Simulation summary

cristobalite-like GeSe2 [#122], Rh at the Ge position (Rh_Ge) by r2SCAN+rVV10 (remark: this charge state isn't settled) -> Bader charge on Rh for defect charge state q = -1 0.26 e
HfO4Zr [#2], Rh at the Zr position (Rh_Zr), alloy with ordered site occupancies by DFT (r2SCAN) (remark: this charge state isn't settled) -> Bader charge on Rh for defect charge state q = +4 1.97 e